DFT results

α-cristobalite SiO2(101) with 4.9 single silanols per nm², O atom (in Cl2H2MoNO; bonded to Mo) of the adsorbed product of the step O-MoOCl3* + NH3 → O-MoOCl2(NH2)* + HCl (earlier: MoOCl4 binds at O-H and loses Cl as HCl), coverage 0.61 per nm² | HSE06 ΔSCF on r2SCAN+rVV10 geometries (remark: its lab check passed, but had no case like this; the product may have lower forms) | BE(O 1s) relative to E<sub>vac</sub> of the surface prior to adsorption (single-line experimental calibration) 538.19 eV | oxygen 1s core-electron binding energy shift (ΔCEBE) from the same level in the substrate 0.24 eV
hydroxyl-covered monoclinic HfO<sub>2</sub>(-111) with OH densities of 2.3 nm⁻² (terminal) and 2.3 nm⁻² (bridging), O atom (in C5H7O2; bonded to C, and to Hf of the surface; accepting an H bond from O; one of 2 alike) of reacted acetylacetone (enol) (split into C5H7O2 (on Hf) and H (on O)), coverage 0.76 per nm² | HSE06 ΔSCF on r2SCAN+rVV10 geometries (remark: its lab check passed, but had no case like this; other products may be lower) | BE(O 1s) relative to E<sub>vac</sub> of the surface prior to adsorption (single-line experimental calibration) 536.70 eV | oxygen 1s core-electron binding energy shift (ΔCEBE) from the same level in the substrate 1.51 eV
bare, unpassivated (0001) surface of the α polymorph of Al<sub>2</sub>O<sub>3</sub>, surface O atom (bonded to 5 Al; 2.2 Å below the adsorbate-free surface's top heavy atom; one of 3 alike) beside intact adsorbed hexafluorobutadiene, coverage 0.73 per nm² | PBEsol ΔSCF on r2SCAN+rVV10 geometries (remark: its lab check passed, but had no case like this) | BE(O 1s) relative to E<sub>vac</sub> of the surface prior to adsorption (single-line experimental calibration) 535.93 eV | oxygen 1s core-electron binding energy shift (ΔCEBE) from the same level in the substrate 0.46 eV
bare TiN(100), O atom (bonded to C, and to Ti of the surface) of intact adsorbed EtCOOH, coverage 0.86 per nm² | PBEsol ΔSCF on r2SCAN+rVV10 geometries (remark: its lab check passed, but had no case like this; at best metastable, as a reacted form is lower) | Fermi-referenced O 1s XPS binding energy calibrated to a single measured peak 532.68 eV
monoclinic ZrO<sub>2</sub>(-111) hydroxylated to 4.5 bridged OH groups/nm², surface O atom (bonded to 3 Zr, and to Zr of the adsorbate; 0.8 Å below the adsorbate-free surface's top heavy atom) beside the adsorbed product of the step O-H* + ZrCp(NMe2)3 → O-Zr(C5H5)(NMe2)2* + HNMe2, coverage 0.75 per nm² | HSE06 ΔSCF on r2SCAN+rVV10 geometries (remark: its lab check passed, but had no case like this; the product may have lower forms) | BE(O 1s) relative to E<sub>vac</sub> of the surface prior to adsorption (single-line experimental calibration) 534.61 eV | oxygen 1s core-electron binding energy shift (ΔCEBE) from the same level in the substrate -0.03 eV
Si(100)-(2×1):H,OH with one of each on every dimer and all OH along the same edge of the row, O atom (in C2H4O2; bonded to C, and to Si of the surface) of reacted acetic acid (inserted into a surface Si-Si bond), coverage 0.85 per nm² | PBEsol ΔSCF on r2SCAN+rVV10 geometries (remark: other products may be lower) | BE(O 1s) relative to E<sub>vac</sub> of the surface prior to adsorption (single-line experimental calibration) 536.24 eV
pristine Cu(111), O atom (in CO; bonded to C) of reacted W(CO)6 (split into C5O5W (on Cu) and CO (on Cu)), coverage 1.14 per nm² | PBEsol ΔSCF on r2SCAN+rVV10 geometries (remark: its lab check passed, but had no case like this; other products may be lower) | Fermi-referenced O 1s XPS binding energy calibrated to a single measured peak 531.44 eV
bare a-InGaZnO<sub>4</sub>, surface O atom (bonded to Ga, and to Si of the adsorbate; 0.5 Å above the adsorbate-free surface's top heavy atom) beside reacted SiH2Cl2 (split into ClH2Si (on O and Zn) and Cl (on Ga)), coverage 0.86 per nm² | PBEsol ΔSCF on r2SCAN+rVV10 geometries (remark: its lab check passed, but had no case like this; one small patch, and a learned potential made the glass; other products may be lower) | BE(O 1s) relative to E<sub>vac</sub> of the surface prior to adsorption (single-line experimental calibration) 537.31 eV | oxygen 1s core-electron binding energy shift (ΔCEBE) from the same level in the substrate 1.22 eV
clean (10-10) surface of wurtzite ZnO, surface O atom (bonded to 3 Zn, and to Si of the adsorbate; 0.2 Å above the adsorbate-free surface's top heavy atom) beside the adsorbed product of the step SiMe3(NMe2) → SiMe3* + NMe2*, coverage 0.75 per nm² | HSE06 ΔSCF on r2SCAN+rVV10 geometries (remark: its lab check passed, but had no case like this; the product may have lower forms) | BE(O 1s) relative to E<sub>vac</sub> of the surface prior to adsorption (single-line experimental calibration) 536.51 eV | oxygen 1s core-electron binding energy shift (ΔCEBE) from the same level in the substrate 1.14 eV
pristine Ir(111), O atom (in OS; bonded to S, and to Ir of the surface) of reacted SOCl2 (split into OS (on Ir) and 2 × Cl (on Ir)), coverage 0.98 per nm² | PBEsol ΔSCF on r2SCAN+rVV10 geometries (remark: other products may be lower) | Fermi-referenced O 1s XPS binding energy calibrated to a single measured peak 530.31 eV
clean RuAl(110) surface, O atom (in CO; bonded to C) of reacted Mo(CO)6 (split into C5MoO5 (on Al and Ru) and CO (on Al and Ru)), coverage 1.00 per nm² | RPBE ΔSCF on r2SCAN+rVV10 geometries (remark: its lab check passed, but had no case like this; other products may be lower) | Fermi-referenced O 1s XPS binding energy calibrated to a single measured peak 530.75 eV
amorphous SiO2 between TiN(001) electrodes with 1.7 more O per nm², mean line of the regular O atoms 3 to 5.5 Å from the metal in the amorphous SiO2 in a stack | PBEsol ΔSCF on r2SCAN geometries (remark: one small model of the interface; the oxide's binding energies are probably too high) | XPS binding energy of O 1s with respect to the Fermi level, calibrated to a single experimental line 532.63 eV
pristine Mo(110), O atom (in CO; bonded to C, and to 2 Mo of the surface) of the adsorbed product of the step Ru(dmbd)(CO)3 → Ru(dmbd)(CO)2* + CO* (dmbd = 2,3-dimethylbutadiene), coverage 0.89 per nm² | RPBE ΔSCF on r2SCAN+rVV10 geometries (remark: its lab check passed, but had no case like this; the product may have lower forms) | Fermi-referenced O 1s XPS binding energy calibrated to a single measured peak 531.62 eV